[PBEsol ΔSCF on r2SCAN+rVV10 geometries] hydroxylated anatase TiO2(001), with 4.7 terminal OH per nm², O atom (bonded to C and Hf) of intact adsorbed Hf(OMe)4, coverage 0.78 per nm² (remark: not checked against measurements; the real surface's full reconstruction is left out): O 1s binding energy shift relative to O bonded to C and Hf in gas-phase Hf(OMe)4 = 0.05 eV
[r²SCAN] quartz (SiO2) in P3221, P_Si–V_Si pair, total magnetization (μB): 1 for q = -2, 0 for q = -3, metastable minimum for q = -2 (remark: one charge is never the lowest (negative U); an unsure charge correction; less sure for a partly filled level; such barriers missed their lab check, and real ones can be far lower): Eb,n (classical, CC diagram, q = -2 before capture) = 0.70 eV, nonradiative electron capture barrier in the Marcus approximation, charge state -2 before capture = 1.00 eV